First-principles data

Task: estimate the MACE-MPA-0 (machine-learned potential) result for Li4Zn4AsP3 in P-43m.
Answer: bulk elastic modulus 69 GPa

Q: What does PET-OMat-S (machine-learned potential) give for Rh$_2$CoNiTi$_2$Al$_2$ in Cmmm, orthorhombic?
A: The bulk elastic modulus is 170 GPa.

Task: estimate the PET-OMAD-S (machine-learned potential) result for ScVNO in R3m, rhombohedral.
Answer: bulk elastic modulus 211 GPa

Task: estimate the PET-OMat-S (machine-learned potential) result for KCoMnAs$_2$ (potassium cobalt manganese arsenide) in I-4m2, tetragonal.
Answer: bulk elastic modulus 37 GPa